Simulation summary

At the HSE level, a Ge-for-Zr substitution adjacent to a La-for-Zr substitution in monoclinic zirconia [No. 14] (charge 0, spin 1/2, about C1 symmetry, nucleus: Zr with 7 O at 2.02 to 2.37 Å, 2.13 Å from the atom with the most spin) (remark: a lower, rearranged state exists; the isotropic part is numerically unsure by about 3 MHz; the isotropic part lacks core polarization) shows an isotropic component of the ⁹¹Zr hyperfine tensor of 13.7 MHz.
At the r2SCAN on HSE06 geometries level, Al on Si's site next to a vacancy of O in ZrSiO4 [I41/amd] (charge 0, spin 1/2, about Cs symmetry, nucleus: Zr with 7 O at 2.07 to 2.25 Å, 3.69 Å from the atom with the most spin) (remark: the isotropic part is numerically unsure by about 3 MHz; the isotropic part lacks core polarization; in a test radical the isotropic part was over 25% off the all-electron value) shows an isotropic component of the ⁹¹Zr hyperfine tensor of -35.5 MHz.